DFT results

crystal; symmetry; case; functional; remark; surface energy [J/m²]
(110)-oriented Ba2SrSeO6 surface; Fm-3m; 8.8 Å slab; BLYP; doubtful: it includes the strain energy of another functional's geometry; 1.10
(11-20)-oriented ordered In0.75Al0.25As surface; P3m1; 10.5 Å slab; DFT (PBEsol); -; 0.50
(001)-oriented KGeTe3 surface; P-1; 6.5 Å slab; DFT-LDA; doubtful: it includes the strain energy of another functional's geometry; 0.28
(100)-oriented Sc3Pd2 surface; P4/mbm; 7.3 Å slab; MS1; doubtful: it includes the strain energy of another functional's geometry; 1.53